Computed values

| formula | symmetry | system | theory | remark | result |
|---|---|---|---|---|---|
| Be2Ru | P63/mmc, hexagonal | neutral Be vacancy (site 1 of 2), 36-atom simulation cell | DFT (r2SCAN) | - | density of states N(E) averaged over approximately E_F ± 0.4 eV 0.633 states/eV per atom |
| PdNiGa | P4/nmm, tetragonal | Zn at the Pd position, on 1 of 8 sublattice sites | HSE12 | - | density of states N(E) averaged over approximately E_F ± 0.4 eV 0.274 states/eV per atom |
| Ti3Mo2Co | P4/mmm, tetragonal | neutral Ti-on-Co antisite, 24-atom simulation cell | DFT (PBEsol) | - | density of states N(E) averaged over approximately E_F ± 0.4 eV 1.137 states/eV per atom; largest atomic spin magnetic moment 0.000 μB |
| MgZr6Al | P4/mmm | Sn substituting for Al, 1 in 4 | DFT (r2SCAN) | - | density of states N(E) averaged over approximately E_F ± 0.4 eV 0.890 states/eV per atom |
| VCoPt14 | P4/mmm | neutral Pt vacancy (site 4 of 5), 32-atom cell | BEEF-vdW | - | density of states N(E) averaged over approximately E_F ± 0.4 eV 1.213 states/eV per atom; DOS spin polarization near E_F -10.30 %; M_tot per cell 6.03 μB; largest atomic spin magnetic moment 2.013 μB |
| RhZnSn | F-43m | - | DFT (PBEsol) | - | density of states N(E) averaged over approximately E_F ± 0.4 eV 0.459 states/eV per atom |
| ordered Zr0.75Ti0.25Rh | P4/mmm, tetragonal | - | DFT (PBEsol) | doubtful: the k-mesh, or the interpolation on it, may be too coarse | density of states N(E) averaged over approximately E_F ± 0.4 eV 1.027 states/eV per atom |
| omega-phase Ti | - | - | HISS | - | density of states N(E) averaged over approximately E_F ± 0.4 eV 0.544 states/eV per atom |
| V2AlC MAX phase | - | Cu at the Al position, doped with 12.5% copper | WC | - | density of states N(E) averaged over approximately E_F ± 0.4 eV 0.568 states/eV per atom |
| ordered Sr0.5Ca1.5YO3 | Cm, monoclinic | - | hybrid DFT (HSE06) | - | density of states N(E) averaged over approximately E_F ± 0.4 eV 0.166 states/eV per atom; formation energy referenced to the P-3m1 phases of Ca2YO3 and Sr2YO3 11.90 meV/atom |
| ScCo4Zn | F-43m, cubic | - | DFT (r2SCAN) | - | density of states N(E) averaged over approximately E_F ± 0.4 eV 0.880 states/eV per atom; DOS spin polarization near E_F -53.84 %; largest atomic spin magnetic moment 1.754 μB |
| TiFeNiAl | F-43m, cubic | neutral Fe-on-Ti antisite, 32-atom simulation cell | DFT (r2SCAN) | - | density of states N(E) averaged over approximately E_F ± 0.4 eV 0.453 states/eV per atom; DOS spin polarization near E_F 40.29 %; M_tot per cell 12 μB; largest atomic spin magnetic moment 2.931 μB |
| Hf6PdIn2 | P-62m, hexagonal | neutral Hf vacancy (13-fold site), 27-atom simulation cell | DFT (r2SCAN) | - | density of states N(E) averaged over approximately E_F ± 0.4 eV 0.781 states/eV per atom |
| cubic Laves phase YCo2 | Fd-3m | Ta substituting for Y, 1 in 8 | BEEF-vdW | - | density of states N(E) averaged over approximately E_F ± 0.4 eV 1.214 states/eV per atom; DOS spin polarization near E_F -50.18 %; M_tot per cell 13.66 μB; largest atomic spin magnetic moment 1.122 μB |
| Ca3Sc2HfAs6 | C2/m | neutral Hf-on-As antisite (site 2 of 2), 36-atom cell | r²SCAN+rVV10 | - | density of states N(E) averaged over approximately E_F ± 0.4 eV 0.220 states/eV per atom |
| PdPtNi2Ge2 | P4mm, tetragonal | - | WC | - | density of states N(E) averaged over approximately E_F ± 0.4 eV 0.250 states/eV per atom |
| TiTa2VSi8 | C2, monoclinic | - | DFT (PBEsol) | - | density of states N(E) averaged over approximately E_F ± 0.4 eV 0.472 states/eV per atom |
| Co2Ni2Cu3 | R-3m, rhombohedral | - | DFT (PBEsol) | - | density of states N(E) averaged over approximately E_F ± 0.4 eV 0.914 states/eV per atom; DOS spin polarization near E_F -59.14 %; largest atomic spin magnetic moment 1.617 μB |
| AgPt3AlGa | Pmc21, orthorhombic | - | hybrid DFT (HSE06) | - | density of states N(E) averaged over approximately E_F ± 0.4 eV 0.256 states/eV per atom |
| Sc2Fe3Ir | P63/mmc, hexagonal | Cr at the Fe position, on 1 of 18 sublattice sites | r²SCAN+rVV10 | doubtful: the run may have ended in a false, metastable or unconverged electronic or spin state | density of states N(E) averaged over approximately E_F ± 0.4 eV 0.859 states/eV per atom; DOS spin polarization near E_F 1.42 %; M_tot per cell 1.262 μB; largest atomic spin magnetic moment 2.784 μB |
| L12 Ni3Sn | Pm-3m | - | hybrid DFT (HSE06) | - | density of states N(E) averaged over approximately E_F ± 0.4 eV 0.532 states/eV per atom |
| Pt5Cu2Ga | Pbam, orthorhombic | Pd at the Cu position, on 1 of 8 sublattice sites | DFT (r2SCAN) | - | density of states N(E) averaged over approximately E_F ± 0.4 eV 0.611 states/eV per atom |
| AgCu3Zn4 | P4/mmm, tetragonal | Au at the Cu position (site 3 of 3), on 1 of 12 sublattice sites | HISS | - | density of states N(E) averaged over approximately E_F ± 0.4 eV 0.198 states/eV per atom |
| Au3Ag2In4 | P3m1, trigonal | neutral Ag-on-Au antisite (next to 1 Ag and 7 In), 36-atom simulation cell | rMS-RPBEl | - | density of states N(E) averaged over approximately E_F ± 0.4 eV 0.352 states/eV per atom |
| Pd3Te4 | C2/m | neutral Te vacancy (4-fold site), 28-atom cell | hybrid DFT (HSE06) | - | density of states N(E) averaged over approximately E_F ± 0.4 eV 0.406 states/eV per atom |
| HfSc5Ru4Ni2 | I4/mmm, tetragonal | - | DFT (r2SCAN) | - | density of states N(E) averaged over approximately E_F ± 0.4 eV 0.404 states/eV per atom; VRH shear modulus G 70.32 GPa; Young's modulus E in the Hill approximation 182.0 GPa; highest Gamma-point phonon wavenumber of the calculated cell 302.6 cm-1; formation energy referenced to the P4/mmm phases of Sc3Ru2Ni and Hf3Ru2Ni -39.76 meV/atom; polycrystalline Poisson's ratio ν (Hill average) 0.294 |
| MgPt6Bi | P4/mmm | neutral Bi-on-Pt antisite (next to 4 Bi and 8 Pt), 32-atom cell | DFT (r2SCAN) | - | density of states N(E) averaged over approximately E_F ± 0.4 eV 0.574 states/eV per atom |
| Sc3P2 | Pnma, orthorhombic | Sb at the P position (7-fold site), on 1 of 16 sublattice sites | HSE12 | - | density of states N(E) averaged over approximately E_F ± 0.4 eV 0.407 states/eV per atom |
| Pt4AgTe8 | I-4m2, tetragonal | - | hybrid DFT (HSE06) | - | density of states N(E) averaged over approximately E_F ± 0.4 eV 0.326 states/eV per atom |
| ScPt5Pd2 | I4/mmm, tetragonal | - | DFT (PBEsol) | doubtful: it relaxed to a cell whose proportions differ from the given one's by over 8% | density of states N(E) averaged over approximately E_F ± 0.4 eV 0.895 states/eV per atom |
| Y4SiSbTe2 | P2/m | - | DFT (r2SCAN) | - | density of states N(E) averaged over approximately E_F ± 0.4 eV 0.286 states/eV per atom |
| diamond cubic Sn | - | substitutional Fe, doped with 6.25% iron | BLYP | - | density of states N(E) averaged over approximately E_F ± 0.4 eV 0.514 states/eV per atom; M_tot per cell 3.304 μB; largest atomic spin magnetic moment 2.897 μB |